compound; space group; case; method; remark; result
amorphous GaZnO_x (Ga/Zn = 5/1); -; "Ga atom (bonded to 4 O; 3.91 Å from the defect) (the lower in coupling of 2 such) at interstitial H (charge -1; as H on metal; nearest metals Ga at 1.6 Å, Ga at 1.7 Å, Ga at 2.8 Å, Ga at 3.0 Å and Ga at 3.1 Å)"; HSE06 on r2SCAN geometries; "such values missed their lab check; a learned potential made the glass; usually not the lowest form at this charge"; C_Q (e²qQ/h) of ⁷¹Ga 21.2 MHz
Si0.5Ge0.5(100)-(2×1):Cl (one Cl per dimer atom); -; etch step (*Si)2(*SiCl)GeCl + H(g) → (*Si)(*SiCl)GeHCl + *Si• (H• breaking the Ge-Si back bond, from the Ge side), site Ge initially bonded to Cl (2.16 Å), Si (2.40 Å), Si (2.41 Å) and Si (2.46 Å), breaking the 2.41 Å bond, 1.22 nm² cell; r2SCAN+rVV10; one random arrangement of the alloy; new Ge-H bond length in the product 1.54 angstrom
beta-Si3N4 (0001) surface bearing 6.0 NH2 and 6.0 NH per nm²; -; etch step (*N)2(*NH)Si(NH2) + HF(g) + NH3(g) → (*N)(*NH)SiF(NH2) + *NH + NH3(g) (HF breaking the Si-N back bond (to *N), with NH3 as the proton's relay), 1.50 nm^2 surface supercell; RPBE//r2SCAN+rVV10; r2SCAN+rVV10 missed its lab check on barriers; energy barrier of the back reaction from an intermediate 0.22 eV
cubic hafnium(IV) carbide; Fm-3m; Co diffusing by the vacancy mechanism, on the C sublattice, in a pair with one C vacancy; RPBE on r2SCAN geometries; "not checked against measurements; a lower path may be missing; activation energies built on it missed their lab check"; "barrier to long-range 3D migration 2.12 eV; peak energy of the highest impurity–vacancy exchange step, measured from the most strongly bound impurity–vacancy pair 0.43 eV"
alpha-aluminum(III) oxide; -; Ge-Si pair (GeAl–SiAl), most favourable atomic arrangement for each defect charge; DFT-HSE06; "the pair may not be bound; not checked against measurements"; "minimum eigenvalue of the elastic dipole tensor P(q = +2), electron chemical potential at the VBM (positive for a defect that expands the host) -6.1 eV; second-largest principal value of the elastic dipole tensor P_ij at q = +2 with the Fermi level at the valence band edge (positive sign for expansion) -6.0 eV; P_1 in the +2 charge state for E_F = E_v (elastic dipole principal values ordered P_1 ≥ P_2 ≥ P_3, positive for dilatation of the crystal) 10.4 eV"
amorphous InGaZnO4 with 6.9 OH per nm²; -; "surface Ga atom (bonded to 5 O; 4.8 Å below the adsorbate-free surface's top heavy atom) beside the adsorbed product of the step O-H* + O-Ta(NMe2)4* → (O)2Ta(NMe2)3* + HNMe2 (earlier: Ta(NMe2)5 binds at O-H and loses NMe2 as HNMe2), coverage 0.86 per nm²"; HSE06 ΔSCF on r2SCAN+rVV10 geometries; "its lab check passed, but had no case like this; one small patch, and a learned potential made the glass; the surface is metastable, as it has a lower form; its calibration, in a metal, may not carry over; the product may have lower forms"; binding energy E_b of the gallium 2p3/2 level with respect to the vacuum level of the surface without adsorbates (calibrated to one measured line) 1121.89 eV
fluorinated ZnO(10-10) surface of wurtzite, 11.9 F per nm²; -; "O atom (in C5H7O2; bonded to C, and to Zn of the surface; accepting an H bond from O) of reacted acetylacetone (enol) (split into C5H7O2 (on Zn) and H (on O)), areal coverage of 0.75 per square nanometer"; HSE06 ΔSCF on r2SCAN+rVV10 geometries; "its lab check passed, but had no case like this; the surface is metastable, as it has a lower form; other products may be lower"; "binding energy E_b of the oxygen 1s level with respect to the vacuum level of the surface without adsorbates (calibrated to one measured line) 538.02 eV; E_B(O 1s) − E_B(substrate O 1s) 0.78 eV"
ZnTe (F-43m) with P replacing 3.12% of the Te atoms (5.6×10²⁰ cm⁻³); -; non-SOC calculation, ordered array of charge-neutral dopants, undoped r2SCAN+rVV10 cell parameters; LAK on r2SCAN geometries; the same calculation in HSE06 missed its lab check; "optical band gap widening 0.249 eV; m*_opt (holes) 0.540 mₑ; unscreened Drude plasma energy 1.19 eV"
hydroxylated h-La2O3(0001) with 10.0 OH nm⁻²; -; "C atom (bonded to H and 2 C; one of 3 alike) of intact adsorbed pyridine, areal coverage of 0.83 per square nanometer"; r2SCAN ΔSCF on r2SCAN+rVV10 geometries; "not checked against measurements; one of several forms of this termination; the surface is metastable, as it has a lower form"; initial-state part of the C 1s shift (relative to C bonded to H and 2 C in gaseous pyridine, a mean over 3 such atoms) 0.13 eV
product complex of the gas-phase silylation Sc(Me-amd)Cp2 + Si2H6 → Sc(SiH3)Cp2 + SiH3N(C(CH3)(NCH3))(CH3); -; "singlet; Me-amd: N,N'-dimethylacetamidinate"; ωB97X-D3(BJ); -; "d(Si–N) for the bond formed by the reaction 1.78 angstrom; Mayer bond order of the Si–N bond formed in the reaction 0.96"
the reactant complex of the gas-phase protolysis AlCl3 + CH3SH → Al(CH3S)Cl2 + HCl; -; singlet; ωB97X-D3(BJ); -; "d(H–Cl) for the bond formed by the reaction 3.33 angstrom; Mayer bond order of the H–Cl bond formed in the reaction 0.00"
Mg-substituted Pbca Hf0.5Zr0.5O2 (3.12% of cation sites) carrying both compensating (1.56%) and uncompensated (1.56%) vacancies on the O sublattice; -; σ = 0, single SQS configuration, Zr16Hf15MgO62; DFT-PBEsol; not checked against measurements; "shortest pseudocubic lattice parameter 5.007 angstrom; intermediate pseudo-cubic cell parameter 5.068 angstrom; max(a_pc, b_pc, c_pc) 5.221 angstrom"
amorphous oxide with a metal composition of In:Ga:Zn = 1:3:2; -; "O atom (bonded to 2 Ga and 1 Zn; 3.56 Å from the defect) at interstitial H (charge +1; as a hydroxyl; nearest metals Ga at 2.4 Å, Zn at 2.6 Å, In at 3.0 Å, Ga at 3.1 Å and Zn at 3.3 Å)"; HSE06 on r2SCAN geometries; "such values missed their lab check; a learned potential made the glass"; C_Q (e²qQ/h) of ¹⁷O 5.86 MHz
amorphous oxide with a metal composition of In:Ga:Zn = 3:1:1; -; "O atom (bonded to 2 In and 1 Ga; 3.23 Å from the defect) at interstitial H (charge -1; as H on metal; nearest metals In at 1.9 Å, In at 2.2 Å, Ga at 2.8 Å, Zn at 2.9 Å and In at 2.9 Å)"; LAK on r2SCAN geometries; "such values missed their lab check; a learned potential made the glass; usually not the lowest form at this charge"; C_Q (e²qQ/h) of ¹⁷O -5.00 MHz
clean TiN(100) slab; -; "N atom (in C4H10N; bonded to 2 C, and to Ti of the surface) of the adsorbed product of the step Ta(NtBu)(NEt2)3 → Ta(NtBu)(NEt2)2* + NEt2*, areal coverage of 0.86 per square nanometer"; r2SCAN ΔSCF on r2SCAN+rVV10 geometries; "not checked against measurements; the product may have lower forms"; initial-state part of the N 1s shift (relative to N bonded to 2 C and Ta in gaseous Ta(NtBu)(NEt2)3, after adding the adsorbate-free surface's work function) -0.41 eV
polar orthorhombic (Pca21) HfO2 with C on 1.56% of the anion sites and compensating vacancies on 1.56% of the O sites; -; stress-free, Hf32CO62 cell, uniform polarization reversal through the tetragonal structure; r2SCAN+rVV10; not checked against measurements; "switching barrier E_b 50.2 meV per formula unit; ΔE(reversed − initial), same dopant site occupancy 0.0 meV per formula unit; spontaneous polarisation along c, taken as half the switched charge 47.9 μC cm⁻²"
W(110)–amorphous SiO2–W(110) junction with O added at an areal density of 1.8 nm⁻²; -; "W atom (bonded to 1 O at 2.02 Å and 10 W at 2.67 to 3.21 Å; bonded to the added O; 4.4 Å into the electrode from the electrode's other outer plane) at interstitial O (3.6 Å into the electrode from the electrode's outer plane) in a stack"; PBEsol ΔSCF on r2SCAN geometries; "atoms' shifts narrowly missed their lab check; one small model of the interface; the stack has a lower, rebuilt form"; "W 4f7/2 XPS peak position in binding energy (E_F = 0, calibrated to one measured peak) 31.31 eV; E_B(W 4f) − mean E_B(W 4f, defect-free electrode interior) 0.16 eV; initial-state W 4f CLS vs. the mean electrode-interior line without the defect 0.22 eV; W 4f final-state shift vs. the mean peak position in the electrode interior in the absence of the defect -0.06 eV"
hexagonal cobalt metal; P63/mmc; step edge parallel to [0001] between (10-10) terraces, one-layer step derived from non-reconstructed vicinal (2-1-10), 3.7 Å terraces capped by a narrowly spaced plane pair, energetically preferred edge termination at the PBEsol level, its lowest-coordination site being Co with 7 nearest neighbors; r2SCAN+rVV10 on rescaled PBEsol geometries; such dipoles came out smaller than the few measured ones; step-edge dipole p_step per unit cell along the step (positive if the work function drops) 0.103 D
the reaction Ru(EtCp)(dmpd)* → Ru(CH3C(CH)CHC(CH2)CH3)(EtCp)* + H* on Ru(10-15) precovered with 5.9 CO per nm²; -; 1.69 nm² cell, dmpd: 2,4-dimethylpentadienyl; optB88-vdW//rev-vdW-DF2; "the same calculation in rev-vdW-DF2 missed its lab check on clean surfaces' barriers; the barrier may be too high, as the path starts above the reactants' lowest state; any barrier to entering the layer is left out"; TS energy vs. gas-phase reactant -3.50 eV
amorphous oxide with a metal composition of In:Ga:Zn = 1:1:4; -; Zn atom (bonded to 4 O at 1.90 to 2.06 Å), melt-quench model no. 5, without defects; r2SCAN with semicore states; "such values missed their lab check; a learned potential made the glass"; C_Q (e²qQ/h) of ⁶⁷Zn -22.2 MHz
clean silver (111) surface; -; ordered monolayer of the alcohol C8H18O (R-OH → RO* + ½ H2, R = octyl), areal density 3.97 nm⁻², 2-molecule supercell; r2SCAN+rVV10 on rev-vdW-DF2 geometries; "this kind of calculation missed its lab check; such changes were mostly too negative"; Φ_coated − Φ_uncoated -0.72 eV
bare CoSi2(111), ending in a Si-Co-Si trilayer; -; "C atom (bonded to 3 H and O; one of 4 alike) of intact adsorbed Ti(OMe)4, coverage 0.91 per nm²"; r2SCAN ΔSCF on r2SCAN+rVV10 geometries; its lab check passed, but had no case like this; BE(C 1s) relative to the Fermi edge with single-line experimental calibration 286.60 eV
aqueous oxidation of the SiHF-Si back bond at an edge site of an H-capped Si10 cluster modelling silicon (100), by H2O2 with NH3; -; +3 explicit H2O, [preassociated etchant] = 1 M, stepwise oxidation; PBE0-D3(BJ)/SMD//B3LYP-D4; "this method missed its lab check; in ωB97M-V/SMD it lies below a neighboring minimum, so is no barrier from that side"; relative Gibbs energy of TS1 (Si-O bond forming and H transfer, 25 °C, separated reactants taken as zero) 29.0 kJ/mol
cubic diamond (carbon); -; substitutional Ni impurity (NiC), net charge 0, S = 1 spin state, roughly trigonal (C_3v); DFT-HSE06; -; "sum of C atomic spin populations 1.18 electrons; sum of Ni atomic spin populations 0.82 electrons"